First-principles data

Compound & Symmetry & Case & Functional & Remark & Calculated band gap [eV] \\
\hline
Ga$_{2}$SnBi$_{2}$(101) & I4/mmm & 7.5 Å film & HSE06 & - & 0.0 \\
Al$_{2}$GeTe(110) & I$\bar{4}$2d & 19.0 Å film & r²SCAN & - & 0.8 \\
RuCuGa$_{2}$(110) & P4/mmm & 4.4 Å film & PBEsol & - & 0.0 \\
MnFeB$_{2}$(010) & Amm2 & 7.2 Å film & HISS & - & 0.0 \\
BaSr$_{3}$Ni$_{2}$Bi$_{2}$O$_{12}$ & P$\bar{4}$m2 & - & PBEsol & - & 0.0 \\
anosovite-type tantalum(V) nitride & - & - & r²SCAN & - & 1.6 \\
SrAl$_{2}$As$_{2}$ & P6$_{3}$/mmc & - & LDA & doubtful: the gap is so narrow that the bands may be crossed or inverted & 0.1 \\
Si$_{4}$CGe$_{3}$(100) & I$\bar{4}$2m & 13.1 Å film & HSE12s+SOC & - & 0.4 \\